Simulation summary

## orthorhombic ZrMg<sub>2</sub> (space group Cmcm)
DFT-r2SCAN results
width of the photon-energy range with hyperbolic dispersion: 0.00 eV
mean imaginary part of the interband dielectric function from 800 to 2500 nm: 53

## MgTaCoRu (space group F-43m)
DFT-r2SCAN results
Drude plasma energy ħΩ_p: 2.27 eV
root-mean-square Fermi velocity: 4.03 ×10⁵ m/s
resistivity–mean free path product (ρλ): 40.8 ×10⁻¹⁶ Ω m²

## tetragonal Ir<sub>5</sub>MgSc<sub>4</sub> (space group P4/mmm)
DFT-r2SCAN results
resistivity–mean free path product along the worst axis: 17.5 ×10⁻¹⁶ Ω m²

## Mg3In2F8 (space group C2/m)
r2SCAN+rVV10 results
elastic modulus c<sub>11</sub>: 18.6 GPa
elastic modulus c<sub>12</sub>: 9.9 GPa
elastic modulus c<sub>13</sub>: 16.6 GPa
elastic modulus c<sub>22</sub>: 81.0 GPa
elastic modulus c<sub>23</sub>: 18.2 GPa
elastic modulus c<sub>33</sub>: 63.4 GPa